Simulation summary

Calculations on cubic SrNbO3 (after r2SCAN structural relaxation) with LAK + Boltzmann transport with a constant mean free path (remark: the same calculation in r2SCAN missed its lab check) yield an apparent carrier density from the size of the mean Hall coefficient at 295 K of 2.02 ×10²² cm⁻³ and a Hall mobility at 295 K per nm of mean free path of 2.09 cm²/(V s).
Calculations on the complexation of aqueous [Ge(OH)4] by C3H6O3 to form [Ge(C3H4O3)(OH)2(H2O)] with loss of H2O (ligand, in any protonation state: L-lactate) with ωB97M-V/SMD//B3LYP-D4 with no outer waters (remark: not checked against measurements, and ωB97M-V/SMD's mean absolute error on binding constants is 8.1 log units) yield a log10 of the equilibrium constant at 25 °C of -0.4 and a standard Gibbs energy of reaction at 25 °C of 2.5 kJ/mol.
Calculations on an O atom (bonded to 1 In and 2 Zn; 3.97 Å from the defect) at interstitial H (charge -1; as a hydroxyl; nearest metals Zn at 2.6 Å, In at 2.8 Å, In at 2.8 Å, Zn at 2.9 Å and Zn at 3.1 Å) in low-density non-crystalline InGaZnO4 (mass density 4.75 g/cm³) with HSE06 on r2SCAN geometries (remark: such values missed their lab check; a learned potential made the glass; it may ionize in a larger cell; metals trap two of the electrons, and in HSE06 such forms are almost never as stable as charge +1) yield a quadrupole coupling C_Q of ¹⁷O of 6.61 MHz.
With LAK on r2SCAN geometries, we obtain for a Zn atom (neighbours O at 1.91, 2.01, 2.03 and 2.06 Å; nearest metal Zn at 2.74 Å; 5.19 Å from the defect) at an O vacancy (charge +1; the missing O was bonded to 4 Zn; nearest metals Zn at 1.6 Å, Zn at 2.1 Å, Zn at 2.7 Å, Zn at 2.7 Å and Ga at 3.2 Å) in amorphous Ga-Zn oxide (Ga:Zn = 1:5) (remark: not checked against measurements; a learned potential made the glass; the isotropic part lacks core polarization; this form is never the stable one in HSE06) an isotropic ⁶⁷Zn hyperfine coupling of 10.0 MHz, a principal ⁶⁷Zn hyperfine value (smallest in size) of 9.3 MHz, a principal ⁶⁷Zn hyperfine value (middle in size) of 9.9 MHz and a principal ⁶⁷Zn hyperfine value (largest in size) of 10.8 MHz.
With RPBE, we obtain for silica in P3_121, no. 152 (α-quartz-type, under isotropic tensile stress) a hydrostatic tensile stress (at 0.8% mean linear strain) of 0.82 GPa, a hydrostatic tensile stress (at 1.4% mean linear strain) of 2.85 GPa, a hydrostatic tensile stress (at 2% mean linear strain) of 4.99 GPa, a hydrostatic tensile stress (at 4% mean linear strain) of 11.3 GPa, a hydrostatic tensile stress (at 6% mean linear strain) of 16.3 GPa and a hydrostatic tensile stress (at 8% mean linear strain) of 20.2 GPa.
With DD-PBE0 on HSE06 geometries, we obtain for Au on Si's site next to N on Si's site in diamond cubic Si in Fd-3m (charge +1, spin 1/2, about C1 symmetry, nucleus: Si with 4 Si at 2.32 to 2.36 Å, 6.09 Å from the atom with the most spin) a net spin on the atom (in its Voronoi cell) of 0.040 electrons.
With HSE06 on r2SCAN geometries, we obtain for InGaZnO4 (R3m) with Nb on 25% of the Ga sites (3.1×10²¹ cm⁻³) (crystal with Ga and Zn in separate layers, periodic array of neutral dopants, at the undoped r2SCAN lattice, site symmetry m, no spin-orbit coupling) (remark: not checked against measurements) a calculated band gap of the undoped host of 2.996 eV.
Calculations on an isolated slab with 6 metal-atom layers built from bulk P42/nmc HfO2 in the (110) orientation (indexing cell 3.6 × 3.6 × 5.2 Å, biaxial strain: -3%, adsorbates: none) with r2SCAN+rVV10 (remark: not checked against measurements; it may have no barrier to the lower form; only metastable) yield a mean bond length in cation layer 1 (counted from the surface, mean of both faces) of 2.046 Å, a mean bond length in cation layer 2 (counted from the surface, mean of both faces) of 2.122 Å and a mean bond length in cation layer 3 (counted from the surface, mean of both faces) of 2.135 Å.
With rev-vdW-DF2, we obtain for Zr(cyclo[C(CH2)CHCHCHCH]) adsorbed on Si-terminated ZrSi2(021) (axes c < a < b) (remark: this method missed its lab check) a formation energy (against Zr(s), CH4(g) and H2(g)) of 3.59 eV.
Calculations on an ordered monolayer of the alcohol C18H38O (R-OH → RO* + H*, R = octadecyl, H* on a surface anion) on bare monoclinic ZrO2(-111) (4.51 molecules per nm², 2 per cell) with r2SCAN+rVV10 on rev-vdW-DF2 geometries (remark: this kind of calculation missed its lab check; such changes were mostly too negative; protons moved, so the layer isn't quite the equation's product) yield a change in work function on coating (the step in the vacuum level, with no band bending) of -1.22 eV.
Calculations on wurtzite AlN alloyed with Ca and Hf at 16.7% and 16.7% of the cation sites, respectively ((0001) film, -1% epitaxial strain, one Al32Ca8Hf8N48 SQS supercell, single-domain state) with DFT (LDA) (remark: not checked against measurements) yield an elastic constant C11 of 277 GPa, an elastic constant C12 of 142 GPa, an elastic constant C13 of 126 GPa, an elastic constant C33 of 233 GPa and an elastic constant C44 of 74 GPa.
With a collision-limit estimate on ωB97M-V//PBE0-D3(BJ), we obtain for the gas-phase reaction [Y(nPr)3]2 → 2 Y(nPr)3 (remark: not checked against measurements) a log10 of an upper bound on the high-pressure rate constant in s⁻¹ (200 °C) of -3.1, a log10 of an upper bound on the high-pressure rate constant in s⁻¹ (300 °C) of 0.8 and a log10 of an upper bound on the high-pressure rate constant in s⁻¹ (400 °C) of 3.5.
Calculations on the first transition state in the aqueous cleavage of the Si-Si bond of SiH2(SiH3)-SiH3 (a cluster model of silicon) by F⁻ (1 further explicit water, etchant at 1 mol/L, associative path; at this point: Si-F forms) with B3LYP-D4/C-PCM yield a Si-Si distance (bond to the leaving group) of 2.396 Å, a magnitude of the imaginary frequency of 99 cm-1, a Si-F distance (forming bond) of 2.202 Å and an angle between the forming bond and the bond to the leaving group of 178 degrees.
Calculations on the reaction Ga* + F* + CH3SH(g) → Ga(SCH3)* + HF(g) at a top Ga atom (originally bonded to 3 F and 2 O) on fluorinated β-Ga2O3(010), with 11.6 F per nm² (1.37 nm² cell) with rev-vdW-DF2//r2SCAN+rVV10 (remark: not checked against measurements; the surface is metastable, as it has a lower form) yield a reaction energy of the ligand's uptake of -0.95 eV.
With ωB97M-V//ωB97X-D3(BJ), we obtain for the gas-phase dissociation SiF3(Me-amd)⁺ → SiF2(Me-amd)⁺ + F (Me-amd: N,N'-dimethylacetamidinato) (remark: not checked against measurements) a dissociation energy at 0 K of 3.16 eV.
With DFT (r2SCAN), we obtain for Cl_i in sinoite (disilicon dinitride oxide) (ground-state configuration along the migration path) (remark: not checked against measurements) a relaxation volume (charge -1, Fermi level at the valence band top) of 17.6 Å³ and a relaxation volume (charge -1, Fermi level at the conduction band bottom) of 6.9 Å³.
With r2SCAN on r2SCAN+rVV10 geometries, we obtain for the reaction La-O + NH3 → La-NH2 + H-O of one molecule with one La-O bond in amorphous LaAlO3 (at one 2.59 Å bond picked as typical, with the attacked La bonded to 7 O, and the leaving O to 1 Al and 3 La at angles of 92°, 99° and 102° to the bond) (remark: not checked against measurements; a learned potential made the glass; other bonds change too; the search is unsure in glasses with a metal) an energy of the molecule beside the bond before it reacts (relative to the free gas and the empty glass) of 0.53 eV.
With r2SCAN + T-matrix and Boltzmann transport, we obtain for N_C in diamond (carbon) (neutral charge state, 1 unpaired electron, defect concentration 1 × 10²⁰ cm⁻³) (remark: this method missed its lab check; leaves out scattering by the defect's spin or reorientation) a lattice thermal conductivity at 300 K (free paths limited by boundaries to 20 nm) of 69.1 W/(m K), a lattice thermal conductivity at 300 K (free paths limited by boundaries to 100 nm) of 218 W/(m K) and a lattice thermal conductivity at 300 K (free paths limited by boundaries to 1000 nm) of 557 W/(m K).
With HSE06 on r2SCAN geometries, we obtain for an In atom (bonded to 4 O; to 5 O without the defect; 3.04 Å from the defect) at an O vacancy (charge 0; the missing O was bonded to 4 In; nearest metals In at 2.0 Å, In at 2.0 Å, In at 2.5 Å, In at 3.0 Å and Zn at 3.4 Å) in amorphous phase of In-Ga-Zn-O with 10:1:1 cation stoichiometry (remark: such values missed their lab check, which had only other elements; a learned potential made the glass; it may ionize in a larger cell) a quadrupole coupling C_Q of ¹¹⁵In of -344 MHz.
With RPBE//rev-vdW-DF2, we obtain for O adatom layer on the Si-terminated (111) face of C54-type TiSi2 (surface cell area 1.36 nm²) (remark: not checked against measurements; the surface itself rearranges; may be far too high, as forms that rebuild the surface were set aside) a mean formation energy per adsorbate (17.6 per nm², against O2(g)) of -3.39 eV.
With ωB97M-V/SMD//B3LYP-D4, we obtain for the aqueous oxidation of the Si-Si bond of Si(SiH3)3-SiH3 (a cluster model of silicon) by H2O2 (3 further explicit waters, etchant at 1 mol/L, multistep oxidation) (remark: this method missed its lab check; in ωB97M-V/SMD it lies below a neighboring minimum, so is no barrier from that side) a Gibbs energy of the first transition state relative to the separated reactants (Si-O forms and 2 H transfers, 25 °C) of 103.4 kJ/mol.
Calculations on CH3C* + O* -> CH2C* + OH* on Ru (10-15) with r2SCAN+rVV10//rev-vdW-DF2 (remark: not checked against measurements) yield a reaction energy (each species adsorbed separately) of -0.09 eV.
With PBE0-D3(BJ)//ωB97X-D3(BJ), we obtain for the Ir(PF3)4⁻ + H dissociation channel of electron attachment to an isolated IrH(PF3)4 molecule (remark: not checked against measurements) a thermochemical threshold energy at 0 K of -0.43 eV.
With DFT (r2SCAN), we obtain for Mn-doped m-HfO2 (P21/c), 3.12 cat% Mn, with 1.56% compensating O vacancies (zero external stress, random alloy modelled by one Hf31MnO63 SQS) (remark: not checked against measurements) a shortest edge of the pseudocubic cell of 5.119 Å, a middle edge of the pseudocubic cell of 5.177 Å and a longest edge of the pseudocubic cell of 5.296 Å.
With HISS, we obtain for a Ga dangling bond (backed by three N) with added H near the interface of SiO2 on the polar faces of Al0.25Ga0.75N (0.5 Å into the Al0.25Ga0.75N from interface 1, the metal face, (0001), of Al0.25Ga0.75N against SiO2) (remark: one site in one model; a lower structure may be missing; a nearby site is lower; a lower state of another sort isn't counted; not checked against measurements) a binding energy (positive if bound) relative to a free H atom (charge +1 before and after) of 1.12 eV.
Calculations on the gas-phase dissociation CHF2CH2 → C2H3F + F (parent molecule: 2,2-difluoroethyl radical) with r2SCAN-D4//ωB97X-D3(BJ) (remark: not checked against measurements) yield a bond dissociation energy at 0 K of 2.51 eV.
Calculations on F on C's site next to a vacancy of C in 4H-SiC in P63mc (4H polytype, charge +2, spin 1/2, on the quasi-cubic site of C and the quasi-cubic site of C, about C1 symmetry, nucleus: Si with 4 C at 1.88 to 1.89 Å, 6.26 Å from the atom with the most spin) with DD-PBE0 on HSE06 geometries yield a net spin on the atom (in its Voronoi cell) of 0.014 electrons.
With HSE06 on r2SCAN geometries, we obtain for an O atom (bonded to 1 In and 2 Ga; 3.00 Å from the defect) at an O vacancy holding one H (charge -1; as H on metal; the missing O was bonded to 1 Ga and 2 Zn; nearest metals Ga at 1.5 Å, Zn at 1.7 Å, Zn at 1.8 Å, Zn at 2.7 Å and Ga at 3.3 Å) in amorphous phase of In-Ga-Zn-O with 1:3:6 cation stoichiometry (remark: such values missed their lab check; a learned potential made the glass; metals trap two of the electrons, and in HSE06 such forms are almost never as stable as charge +1) a quadrupole coupling C_Q of ¹⁷O of 5.22 MHz.
With a collision-limit estimate on PBE0-D3(BJ) with Lindemann falloff, we obtain for the gas-phase reaction cyclo[C(CCH)CHCHCHCHCH] → cyclo[C(CCH)CHCHCCHCH] + H (remark: not checked against measurements) a log10 of an upper bound on the rate constant in s⁻¹ (300 °C, in 100 Pa of N2) of -24.9.
With r2SCAN+rVV10, we obtain for the reaction Si-O + HF → Si-F + H-O of one molecule with one Si-O bond in amorphous carbon-doped silicon oxide (SiCOH) with a methyl/Si molar ratio of one third (represented by Si30C10O55H30) (at one 1.63 Å bond picked for a low product, with the attacked Si bonded to 3 O and 1 C, and the leaving O to 2 Si at an angle of 151° to the bond, at the transition state) (remark: the glass is a bond-switching model) an imaginary wavenumber with the rest of the glass held still of 324 cm-1, a distance from the attacked Si to the leaving O of 1.81 Å, a distance from the attacked Si to the molecule's F of 1.98 Å, a distance from the molecule's F to the transferred H of 1.27 Å and a distance from the leaving O to the transferred H of 1.11 Å.
With scalar-relativistic ωB97M-V, we obtain for an isolated pair of neutral P and Ta atoms (lowest electronic state found, relative to the separate atoms) (remark: not checked against measurements) an interaction energy (0.6 Å apart) of 836.1 eV, an interaction energy (0.7 Å apart) of 491.6 eV and an interaction energy (0.8 Å apart) of 304.7 eV.
With RPBE//rev-vdW-DF2, we obtain for formation of cyclo[CH(O)CHCH2CHCHCH]* and H* from cyclo[CH(O)CHCH2CH2CHCH]* on the Rh(211) facet (remark: not checked against measurements) a reaction energy (each species adsorbed separately) of -0.41 eV.